Simulation summary

2H-tantalum disulphide (P63/mmc, No. 194), neutral vacancy on the Ta sublattice (V_Ta), S-rich limit, 24-atom supercell by PBE+D3(BJ) => ΔEf 2.2 eV
scandium indium nitride (Sc5In2N7) (C2/m, No. 12), neutral vacancy on the In sublattice (V_In), 28-atom supercell, referenced to the pure elements by PET-OMat-S+D3(BJ) (machine-learned potential) => ΔEf 4.8 eV
barium strontium titanium oxide (BaSrTiO4) (I4mm, No. 107), neutral vacancy on the Ba sublattice (V_Ba), 35-atom supercell, referenced to the pure elements by r²SCAN (remark: doubtful: it includes the strain energy of another functional's geometry) => ΔEf 8.7 eV
BST 50/50 (I4mm, No. 107), neutral vacancy on the O sublattice (V_O) (6-fold site), 40-atom supercell, referenced to the pure elements by TPSS (remark: doubtful: it includes the strain energy of another functional's geometry) => ΔEf 5.1 eV